Calculations on the (100) face of ordered InP₀.₂As₀.₈ [Imm2, No. 44] (8.5 Å thick) with mBEEF yield a calculated electronic band gap of 1.24 eV.
With HSE06+D3, we obtain for ordered W₀.₅Mo₀.₅S₀.₅Se₁.₅ [Pmc2₁, No. 26] a calculated minimum direct band gap of 1.846 eV.
Calculations on the (110) face of PtSr₂H₆ [Cmce, No. 64] (10.2 Å thick) with r2SCAN yield a VBM depth below vacuum of 3.98 eV.
With rMS-RPBEl, we obtain for Nb substituting for Ta in TiTaIr2 [P4/mmm] (1 in 8) (remark: doubtful: it includes the strain energy of another functional's geometry) an energy of substitution of 0.01 eV.
Calculations on a neutral Cr vacancy (site 1 of 2) in SrYCr2O8 [I-4m2] (36-atom cell) with LDA yield a density of states N(E) averaged over approximately EF ± 0.4 eV of 0.217 states/eV per atom, a degree of spin polarisation around EF of -47.08 %, a net magnetic moment of the simulation cell (spin only) of 1.458 μ_B and a largest atomic spin magnetic moment of 0.554 μ_B.
With HSE06, we obtain for Hᵢ× in SnZn₂Si₂O₈ [C2/m, No. 12] (26-atom supercell, elemental reference states) (remark: doubtful: it includes the strain energy of another functional's geometry) an E_f of 1.31 eV.
With EAM (force field), we obtain for Ag3Al7 [C2/m] (remark: without LO-TO splitting) a highest optical phonon frequency at Γ of 287 1/cm.
With MS1, we obtain for B_C in Zr₃MgC₂ [P6₃/mmc, No. 194] (1 in every 12 substituted) a density of states N(E) averaged over approximately EF ± 0.4 eV of 0.531 states/eV per atom.
With optB88-vdW, we obtain for the (001) face of AlTa₃ [Cmcm, No. 63] (9.3 Å thick) (remark: doubtful: it includes the strain energy of another functional's geometry) a surface energy per unit area of 2.36 J/m2.
With r2SCAN+SOC, we obtain for Br_S in Y₄PSe₂S [P2/m, No. 10] (1 in every 4 substituted) a density of states N(E) averaged over approximately EF ± 0.4 eV of 0.382 states/eV per atom.
With GAM, we obtain for In3GaPSb3 [Cm] (remark: doubtful: it includes the strain energy of another functional's geometry) a formation energy of -0.04 eV/atom.
Calculations on Ni_Ga in hexagonal gallium(III) phosphide (1 in every 18 substituted) with HSE06 (remark: doubtful) yield a net magnetic moment of the simulation cell (spin only) of 3 μ_B and a largest atomic spin magnetic moment of 1.404 μ_B.
With HSE06, we obtain for the (010) face of Ta₃O₇F [Cmmm, No. 65] (10.7 Å thick) a calculated electronic band gap of 3.80 eV.
Calculations on the (110) surface of alpha-ZrSi [Pnma] (9.9 Å film) with HSE03 yield a density of states N(E) averaged over approximately EF ± 0.2 eV of 0.327 states/eV per atom.
With PET-OMat-S (machine-learned potential), we obtain for ordered Zr₁.₂₅Ti₀.₇₅CdAu [Pm, No. 6] a modulus of rigidity (Hill average) of 38.45 GPa, a polycrystalline Young's modulus (Hill) of 102.1 GPa, a max. Γ phonon freq. (computed cell) of 232.1 1/cm, an energy of mixing ΔE_mix (reference states: Ti₂CdAu and Zr₂CdAu, both in space group P21/m) of 11.15 meV/atom, a Poisson's ratio νH in the Hill approximation of 0.328 and a polycrystalline longitudinal sound velocity of 3.976 km/s.
With PBEsol, we obtain for Hf4V4SiGe3 [Amm2] (remark: doubtful: it relaxed to a cell whose proportions differ from the given one's by over 8%) a formation energy of -0.69 eV/atom.
Calculations on BiSnSe₃ [P2₁/m, No. 11] with PBEsol yield a density of states N(E) averaged over approximately EF ± 0.2 eV of 0.356 states/eV per atom.
Calculations on In_Mg (next to 2 Ga, 8 Mg and 2 Zn) in GaZnMg₆ [Fmmm, No. 69] (1 in every 24 substituted) with optB88-vdW yield a density of states N(E) averaged over approximately EF ± 0.4 eV of 0.387 states/eV per atom.
Calculations on P_Se (next to 3 Cd and 1 Mg) in Cd₅MgS₂Se₄ [R3, No. 146] (1 in every 8 substituted) with PBEsol yield an energy of substitution of 2.30 eV.
With PBEsol, we obtain for RuCeSi₃ [I4mm, No. 107] a density of states N(E) averaged over approximately EF ± 0.4 eV of 1.605 states/eV per atom.
Calculations on Y2CoAl [P4/mmm] with HSE06 (remark: doubtful: it includes the strain energy of another functional's geometry) yield a formation energy of -0.48 eV/atom.
Calculations on CdAt₂ [P3̄m1, No. 164] with PBEsol yield a calculated minimum direct band gap of 0.914 eV.
With r2SCAN+rVV10+SOC, we obtain for Al_Nb (site 1 of 2) in niobium diselenide (NbSe₂) [P6₃/mmc, No. 194] (1 in every 12 substituted) a density of states N(E) averaged over approximately EF ± 0.4 eV of 0.579 states/eV per atom.
Calculations on La_Ca× in Co₄LaCa [F4̄3m, No. 216] (24-atom supercell, elemental reference states) with PBEsol yield an E_f of -0.65 eV.